Simulation summary

Calculations on the gas-phase reaction GeCl(OH)3 → GeCl(OH)2 + OH with PBE0-D3(BJ) (remark: not checked against measurements) yield a bond dissociation enthalpy at 298 K of 408.5 kJ/mol and a reaction entropy at 298 K and 1 bar of 155 J/(mol K).
With r²SCAN-D4//PBE0-D3(BJ), we obtain for the gas-phase reaction GeMe3(NHtBu) → GeMe3 + NHtBu (remark: not checked against measurements) a bond dissociation enthalpy at 298 K of 315.9 kJ/mol.
With ωB97M(2)//PBE0-D3(BJ), we obtain for the gas-phase reaction Sb(OH) → Sb + OH (remark: not checked against measurements) a bond dissociation enthalpy at 298 K of 301.0 kJ/mol.
Calculations on the gas-phase reaction InH2Me → InHMe + H with ωB97M-V//PBE0-D3(BJ) (remark: not checked against measurements) yield a bond dissociation enthalpy at 298 K of 302.2 kJ/mol, a Gibbs energy of reaction at 298 K and 1 bar of 268 kJ/mol, a Gibbs energy of reaction at 500 K and 1 bar of 243 kJ/mol and a Gibbs energy of reaction at 700 K and 1 bar of 219 kJ/mol.
Calculations on the gas-phase reaction Ag(iPrCp) → Ag + iPrCp with CCSD(T)//PBE0-D3(BJ) (remark: not checked against measurements) yield a bond dissociation enthalpy at 298 K of 148.5 kJ/mol.
Calculations on the gas-phase reaction ZrH4 → ZrH3 + H with CCSD(T)//PBE0-D3(BJ) (remark: not checked against measurements) yield a bond dissociation enthalpy at 298 K of 306.7 kJ/mol.
Calculations on the gas-phase reaction InCl2(NHtBu) → InCl2 + NHtBu with ωB97M(2)//PBE0-D3(BJ) (remark: not checked against measurements) yield a bond dissociation enthalpy at 298 K of 275.2 kJ/mol.
Calculations on the gas-phase reaction HfCpH3 → HfCpH2 + H with ωB97M(2)//PBE0-D3(BJ) (remark: not checked against measurements) yield a bond dissociation enthalpy at 298 K of 332.4 kJ/mol.
Calculations on the gas-phase reaction InMe2(GeH3) → InMe2 + GeH3 with CCSD(T)//PBE0-D3(BJ) (remark: not checked against measurements) yield a bond dissociation enthalpy at 298 K of 258.1 kJ/mol.
With PBE0-D3(BJ), we obtain for the gas-phase reaction Te(NMe2)2 → Te(NMe2) + NMe2 (remark: not checked against measurements) a bond dissociation enthalpy at 298 K of 164.7 kJ/mol and a reaction entropy at 298 K and 1 bar of 197 J/(mol K).
Calculations on the gas-phase reaction ZnH(OH) → ZnH + OH with PBE0-D3(BJ) (remark: not checked against measurements) yield a bond dissociation enthalpy at 298 K of 411.4 kJ/mol and a reaction entropy at 298 K and 1 bar of 136 J/(mol K).
Calculations on the gas-phase reaction MoOI4 → MoOI3 + I with ωB97M(2)//PBE0-D3(BJ) yield a bond dissociation enthalpy at 298 K of 64.2 kJ/mol.
With ωB97M(2)//PBE0-D3(BJ), we obtain for the gas-phase reaction As(NCO)3 → As(NCO)2 + NCO (remark: not checked against measurements) a bond dissociation enthalpy at 298 K of 325.9 kJ/mol.
With ωB97M-V//PBE0-D3(BJ), we obtain for the gas-phase reaction MgI2 → MgI + I (remark: not checked against measurements) a bond dissociation enthalpy at 298 K of 321.0 kJ/mol, a Gibbs energy of reaction at 298 K and 1 bar of 283 kJ/mol, a Gibbs energy of reaction at 500 K and 1 bar of 256 kJ/mol and a Gibbs energy of reaction at 700 K and 1 bar of 228 kJ/mol.
With r²SCAN-D4//PBE0-D3(BJ), we obtain for the gas-phase reaction BMe2(hfac) → BMe2 + hfac (hfac: hexafluoroacetylacetonato) (remark: not checked against measurements) a bond dissociation enthalpy at 298 K of 528.0 kJ/mol.
With ωB97M-V//PBE0-D3(BJ), we obtain for the gas-phase reaction ZrCl3(NH2) → ZrCl2(NH2) + Cl (remark: not checked against measurements) a bond dissociation enthalpy at 298 K of 480.9 kJ/mol, a Gibbs energy of reaction at 298 K and 1 bar of 445 kJ/mol, a Gibbs energy of reaction at 500 K and 1 bar of 420 kJ/mol and a Gibbs energy of reaction at 700 K and 1 bar of 395 kJ/mol.
Calculations on the gas-phase reaction AlEt3(PH3) → AlEt3 + PH3 with CCSD(T)//PBE0-D3(BJ) yield a bond dissociation enthalpy at 298 K of 44.9 kJ/mol.
Calculations on the gas-phase reaction Cr(PF3)4 → Cr(PF3)3 + PF3 with PBE0-D3(BJ) (remark: this method missed its lab check; a ground state's spin is unsure) yield a bond dissociation enthalpy at 298 K of 120.4 kJ/mol and a reaction entropy at 298 K and 1 bar of 233 J/(mol K).
With ωB97M(2)//PBE0-D3(BJ), we obtain for the gas-phase reaction WCp(CO)2(NO) → W(CO)2(NO) + Cp (remark: not checked against measurements) a bond dissociation enthalpy at 298 K of 597.2 kJ/mol.
With ωB97M(2)//PBE0-D3(BJ), we obtain for the gas-phase reaction Bi(vinyl)3 → Bi(vinyl)2 + vinyl (remark: not checked against measurements) a bond dissociation enthalpy at 298 K of 241.6 kJ/mol.
Calculations on the gas-phase reaction InMe2(dmp) → InMe(dmp) + Me (dmp: 3-dimethylaminopropyl) with CCSD(T)//PBE0-D3(BJ) (remark: not checked against measurements) yield a bond dissociation enthalpy at 298 K of 276.0 kJ/mol.
Calculations on the gas-phase reaction ZnClI → ZnCl + I with CCSD(T)//PBE0-D3(BJ) yield a bond dissociation enthalpy at 298 K of 321.6 kJ/mol.
Calculations on the gas-phase reaction ReH(CO)5 → ReH(CO)4 + CO with PBE0-D3(BJ) (remark: not checked against measurements) yield a bond dissociation enthalpy at 298 K of 204.7 kJ/mol and a reaction entropy at 298 K and 1 bar of 168 J/(mol K).
Calculations on the gas-phase reaction ReO3H → ReO3 + H with ωB97M(2)//PBE0-D3(BJ) (remark: not checked against measurements) yield a bond dissociation enthalpy at 298 K of 341.4 kJ/mol.
With r²SCAN-D4//PBE0-D3(BJ), we obtain for the gas-phase reaction GaBr2 → GaBr + Br (remark: not checked against measurements) a bond dissociation enthalpy at 298 K of 172.3 kJ/mol.
With PBE0-D3(BJ), we obtain for the gas-phase reaction SiHMe3 → SiMe3 + H a bond dissociation enthalpy at 298 K of 373.8 kJ/mol and a reaction entropy at 298 K and 1 bar of 120 J/(mol K).
Calculations on the gas-phase reaction BF2(OH) → BF(OH) + F with r²SCAN-D4//PBE0-D3(BJ) (remark: not checked against measurements) yield a bond dissociation enthalpy at 298 K of 687.1 kJ/mol.
Calculations on the gas-phase reaction Ir(Me-amd)(CO)2 → Ir(CO)2 + Me-amd (Me-amd: N,N'-dimethylacetamidinato) with ωB97M(2)//PBE0-D3(BJ) (remark: not checked against measurements; spin-orbit coupling is treated only roughly) yield a bond dissociation enthalpy at 298 K of 440.4 kJ/mol.
With PBE0-D3(BJ), we obtain for the gas-phase reaction Li(acac) → Li + acac (acac: acetylacetonato) (remark: not checked against measurements) a bond dissociation enthalpy at 298 K of 467.8 kJ/mol and a reaction entropy at 298 K and 1 bar of 143 J/(mol K).
Calculations on the gas-phase reaction YCl2(SMe) → YCl2 + SMe with CCSD(T)//PBE0-D3(BJ) (remark: not checked against measurements) yield a bond dissociation enthalpy at 298 K of 362.5 kJ/mol.
With CCSD(T)//PBE0-D3(BJ), we obtain for the gas-phase reaction GeH3(OtBu) → GeH3 + OtBu (remark: not checked against measurements) a bond dissociation enthalpy at 298 K of 371.8 kJ/mol.
Calculations on the gas-phase reaction GeCl3(OtBu) → GeCl3 + OtBu with ωB97M(2)//PBE0-D3(BJ) (remark: not checked against measurements) yield a bond dissociation enthalpy at 298 K of 373.4 kJ/mol.